BN (space group F-43m), ε = +3% along [111], all other strain components zero
functional: CHGNet 0.3.0 (machine-learned potential)
lowest optical phonon at the zone centre (negative if imaginary): 713.3 cm⁻¹

CuAu-ordered GaInSb2, (001) plane strained biaxially by +0.5%
functional: LDA
lowest optical phonon at the zone centre (negative if imaginary): 43.45 cm⁻¹

Cd2ZnSeTe2 (space group P3m1)
functional: PET-OMAD-S (machine-learned potential)
lowest optical phonon at the zone centre (negative if imaginary): 20.26 cm⁻¹

Ga4PAs3 (space group P-4m2)
functional: GGA-PBEsol
lowest optical phonon at the zone centre (negative if imaginary): 67.89 cm⁻¹

TiHfN2 (space group P4/mmm)
functional: vdW-DF-cx
lowest optical phonon at the zone centre (negative if imaginary): 200.0 cm⁻¹

1T-TiSe2, (0001) plane strained biaxially by +3%
functional: PBE+D3(BJ)
lowest optical phonon at the zone centre (negative if imaginary): 138.5 cm⁻¹

AlNi2W (space group Fm-3m)
functional: r²SCAN
lowest optical phonon at the zone centre (negative if imaginary): 152.4 cm⁻¹

GaScN2 (space group P3m1)
functional: GGA-PBEsol
lowest optical phonon at the zone centre (negative if imaginary): 146.0 cm⁻¹
mean electronic relative permittivity: 6.605

ZnMg3S4 (space group Pm-3m), (001) biaxial strain, ε_∥ = -2.25%, ε_⊥ = 0
functional: GGA-PBE
remark: doubtful
lowest optical phonon at the zone centre (negative if imaginary): -33.73 cm⁻¹

Sb2STe2 (space group R3m), +0.5% biaxial strain in the (0001) plane
functional: PET-MAD-S 1.6+D3(BJ) (machine-learned potential)
lowest optical phonon at the zone centre (negative if imaginary): 51.70 cm⁻¹

KBeSb (space group P63mc)
functional: PET-OMat-S (machine-learned potential)
lowest optical phonon at the zone centre (negative if imaginary): -27.47 cm⁻¹

NbKO2S (space group P4mm), (001) plane strained biaxially by +1.5%
functional: GGA-PBE
lowest optical phonon at the zone centre (negative if imaginary): -104.6 cm⁻¹
mean electronic relative permittivity: 4.793
long-wavelength refractive index (mean over directions): 2.189

TaTiC2 (space group Pmmn)
functional: MACE-MPA-0 (machine-learned potential)
lowest optical phonon at the zone centre (negative if imaginary): 121.7 cm⁻¹

GeSb2Se4, sheet
functional: SevenNet-0 (machine-learned potential)
lowest optical phonon at the zone centre (negative if imaginary): 19.27 cm⁻¹

MoTaS2Se2 (space group P-6m2), (0001) biaxial strain, ε_∥ = +2.4%, ε_⊥ = 0
functional: PBE+D3(BJ)
lowest optical phonon at the zone centre (negative if imaginary): 22.06 cm⁻¹

wurtzite CdSe (space group P63mc), ε = +3% along [0001], all other strain components zero
functional: bond-order (force field)
lowest optical phonon at the zone centre (negative if imaginary): 56.76 cm⁻¹

Al2AsSb (space group R3m)
functional: CHGNet 0.3.0 (machine-learned potential)
lowest optical phonon at the zone centre (negative if imaginary): 39.34 cm⁻¹

HfSSe (space group P3m1), ε = +1.5% along [1-100], all other strain components zero
functional: rev-vdW-DF2
lowest optical phonon at the zone centre (negative if imaginary): 99.13 cm⁻¹

Fe3RuSi4 (space group R3), (0001) plane strained biaxially by -1%
functional: GGA-PBEsol
lowest optical phonon at the zone centre (negative if imaginary): 192.9 cm⁻¹

AlGa2PAs2 (space group Imm2), (001) biaxial strain, ε_∥ = +1%, ε_⊥ = 0
functional: GGA-PBE
lowest optical phonon at the zone centre (negative if imaginary): 76.45 cm⁻¹

cubic PbZrO3 (space group Pm-3m), on the lattice of BaZrO3
functional: GGA-PBEsol
lowest optical phonon at the zone centre (negative if imaginary): -131.0 cm⁻¹
mean electronic relative permittivity: 6.984
long-wavelength refractive index (mean over directions): 2.643
birefringence (extraordinary less ordinary index): 0.000
measured: unstrained PbZrO3 (Pbam): electronic permittivity = 4.8, refractive index = 2.18 (at 589 nm, middle principal value)

Zr2TaP3 (space group I4/mmm)
functional: PET-OMat-S (machine-learned potential)
lowest optical phonon at the zone centre (negative if imaginary): 14.21 cm⁻¹

NbHfO4 (space group I41md)
functional: SevenNet-l3i5 (machine-learned potential)
lowest optical phonon at the zone centre (negative if imaginary): 67.73 cm⁻¹

Al2CoRu (space group P4/mmm), at 3 GPa
functional: PET-OMat-S (machine-learned potential)
lowest optical phonon at the zone centre (negative if imaginary): 180.2 cm⁻¹

CsCuH2O2 (space group C2)
functional: GGA-PBEsol
lowest optical phonon at the zone centre (negative if imaginary): -124.7 cm⁻¹

AgCaAs (space group P63/mmc)
functional: GGA-PBE
lowest optical phonon at the zone centre (negative if imaginary): -39.32 cm⁻¹

AlGaNP (space group P3m1), uniaxial strain ∥ [11-20]: -3%
functional: GGA-PBEsol
lowest optical phonon at the zone centre (negative if imaginary): 106.3 cm⁻¹

TiVSi (space group F-43m)
functional: GGA-PBEsol
lowest optical phonon at the zone centre (negative if imaginary): 180.4 cm⁻¹

Co2Mo (space group Fd-3m)
functional: GGA-PBEsol
lowest optical phonon at the zone centre (negative if imaginary): 38.73 cm⁻¹

TiW4 (space group R-3m)
functional: PET-OMAD-S (machine-learned potential)
lowest optical phonon at the zone centre (negative if imaginary): 151.2 cm⁻¹

SnTe2, two-dimensional structure
functional: r2SCAN+SOC
lowest optical phonon at the zone centre (negative if imaginary): 71.17 cm⁻¹

cubic perovskite PbKCl3
functional: GGA-PBEsol
lowest optical phonon at the zone centre (negative if imaginary): -69.08 cm⁻¹